## diamond cubic silicon, manganese in an interstitial position, charge 0, spin 3/2, about C3v symmetry, nucleus: Si with 4 Si at 2.35 to 2.36 Å, 4.5 Å from the atom with the most spin, mean of 6 alike
r2SCAN on HSE06 geometries results
remark: the isotropic part lacks core polarization
Si-29 contact hyperfine constant: 3.26 MHz
²⁹Si anisotropic hyperfine parameter b (with A∥ = a + 2b): -0.26 MHz

## 4H-silicon carbide, complex formed by oxygen in an interstitial position and a vacancy on the silicon sublattice, 4H polytype, charge +1, spin 1/2, on the hexagonal site of Si, about Cs symmetry, nucleus: Si with 4 C at 1.88 to 1.89 Å, 4.59 Å from the atom with the most spin
HSE06 results
remark: a lower, rearranged state exists; the isotropic part lacks core polarization
Si-29 contact hyperfine constant: -6.10 MHz
²⁹Si anisotropic hyperfine parameter b (with A∥ = a + 2b): -1.28 MHz

## beta-silicon nitride, complex formed by a vacancy on the nitrogen sublattice and nitrogen-site carbon, charge +1, spin 1/2, on the N site with 3 Si at a mean 1.74 Å and the N site with 3 Si at a mean 1.74 Å, about C1 symmetry, nucleus: Si with 2 N at 1.74 Å and 1 C at 1.85 Å, 1.85 Å from the atom with the most spin
PBEsol on HSE06 geometries results
remark: this charge is never the stable one; the isotropic part lacks core polarization
Si-29 contact hyperfine constant: 28.1 MHz
²⁹Si anisotropic hyperfine parameter b (with A∥ = a + 2b): 0.90 MHz

## quartz (silicon dioxide) (space group No. 154), complex formed by a native oxygen interstitial and a native oxygen interstitial, charge +1, spin 1/2, about C2 symmetry, nucleus: Si with 4 O at 1.60 to 1.62 Å, 3.59 Å from the atom with the most spin, mean of 2 alike
DD-PBE0 on HSE06 geometries results
remark: the isotropic part lacks core polarization
Si-29 contact hyperfine constant: 0.28 MHz
²⁹Si anisotropic hyperfine parameter b (with A∥ = a + 2b): -0.30 MHz